Calculations on gaseous MoH3Cl with PW6B95-D3(BJ)//ωB97X-D3(BJ) (remark: the singlet is spin-contaminated, so the true gap may be twice this) yield a singlet energy relative to the triplet of 40.9 kJ/mol.